DFT results

Ba8Si6Bi (Pbcn)
functional: DFT (r2SCAN)
magnetic moment: 0.1 μB per atom

RbTl2Cu2Br7 (R32)
functional: r²SCAN+rVV10
magnetic moment: 0.2 μB per atom

CoIrPt14 (Amm2)
functional: DFT (r2SCAN)
magnetic moment: 0.4 μB per atom

MnRuP (P2_1/c)
functional: DFT (r2SCAN)
magnetic moment: 0.0 μB per atom